First-principles data

Q: What does PBEsol give for the strontium titanium molybdenum oxide Sr3TiMoO7 in #107 (+3% (100) biaxial strain)?
A: The calculated band gap is 0.0 eV.

Task: estimate the B3LYP result for the strontium hafnium tin oxide Sr2HfSnO6 in #225.
Answer: calculated band gap 6.2 eV